- HfTiZr2O8 [C222]: DFT (PBE) average nearest-neighbor distance around Ti (CN = 6) 1.998 angstrom
- Ba2Ca2TiRuO8 [Amm2]: DFT (PBE) average nearest-neighbor distance around Ti (CN = 6) 1.982 angstrom
- TiVNb2O8 [C222]: DFT (PBEsol) average nearest-neighbor distance around Ti (CN = 6) 1.975 angstrom
- Y2TiNiO6 [P2_1/c]: DFT (PBE) average nearest-neighbor distance around Ti (CN = 6) 1.974 angstrom, average nearest-neighbor distance around Ni (CN = 6) 2.085 angstrom